First-principles data

Formula	Space group	Theory	Result
Ac<sub>3</sub>FeO<sub>6</sub>	Cmc2<sub>1</sub>	r2SCAN+U	mean Bader basin volume (Fe) 10.6 Å³; mean Bader basin volume (Ac) 22.2 Å³; mean Bader basin volume (O) 16.3 Å³
RhIrCuGe	F-43m	r2SCAN	states at the Fermi level per eV per atom of its element (Rh 4d) 0.44; states at the Fermi level per eV per atom of its element (Ir 5d) 0.44; states at the Fermi level per eV per atom of its element (Cu 3d) 0.16; states at the Fermi level per eV per atom of its element (Ge 4s) 0.013; states at the Fermi level per eV per atom of its element (Ge 4p) 0.090
Ba<sub>4</sub>PdZn<sub>3</sub>	Pmm2	r2SCAN	volume 34.6 Å³ per atom
C<sub>32</sub>H<sub>20</sub>Co<sub>2</sub>N<sub>2</sub>O<sub>8</sub>	C2/m	r2SCAN+rVV10	hole mass (along [101]) 7.0 m_e
LaIrGeN	P4/nmm	r2SCAN	interband ε2 (0.5 eV) 0.22; interband ε2 (0.75 eV) 0.26; interband ε2 (1 eV) 0.21; interband ε2 (1.25 eV) 0.97; interband ε2 (1.5 eV) 5.4; interband ε2 (2 eV) 5.8
beta-potassium hexafluoroaluminate	-	r2SCAN	electron density of states mass 0.56 m_e; effective density of conduction states at 300 K 1.1e+19 per cm³; distance to the next conduction band 1.66 eV; hole density of states mass 35 m_e; effective density of valence states at 300 K 5.1e+21 per cm³; distance to the next valence band 0.00 eV
VPd<sub>3</sub>	P6<sub>3</sub>/mmc	r2SCAN	quadrupole coupling size (Pd) 70.0 MHz; highest NQR line (Pd) 20.5 MHz
MgTiN<sub>2</sub>	Pnma	r2SCAN shifted to the HSE06 gap	refractive index at 589 nm (along a) 2.79; refractive index at 589 nm (along b) 3.04; refractive index at 589 nm (along c) 2.92
NaNbO3	Pmc21	r2SCAN + SOC	valence spin splitting 5 meV; valence spin splitting coefficient α 0.06 eV Å; conduction spin splitting 0.00 meV
MgRuP	P4/nmm	r2SCAN	states at the Fermi level per eV per atom of its element (Ru 4d) 0.64; states at the Fermi level per eV per atom of its element (P 3p) 0.32
Cr<sub>3</sub>RuRh<sub>6</sub>	P2<sub>1</sub>/m	r2SCAN	volume 13.5 Å³ per atom
LaCr<sub>3</sub>(BO<sub>3</sub>)<sub>4</sub> (lanthanum chromium borate)	R32	r2SCAN+U	net moment 0.45 μB per atom
Y<sub>5</sub>Sb<sub>4</sub>	P6<sub>3</sub>/mcm	r2SCAN+rVV10	states at Fermi level with spin-orbit coupling 0.70 per eV per atom
dhcp aluminum	-	r2SCAN	width of hyperbolic range 0.00 eV; mean interband ε2 from 800 to 2500 nm 98
Mg<sub>5</sub>Ni<sub>2</sub>Ga<sub>12</sub>	Cmmm	r2SCAN	width of hyperbolic range 0.00 eV; mean interband ε2 from 800 to 2500 nm 66
CoInTaSe<sub>3</sub>	P2<sub>1</sub>/m	r2SCAN	quadrupole coupling size (In) 75.9 MHz; highest NQR line (In) 11.6 MHz; field gradient Vzz (Ta) -9.29 ×10²¹ V/m²; field gradient's asymmetry (Ta) 0.41; quadrupole coupling size (Ta) 712 MHz; highest NQR line (Ta) 150 MHz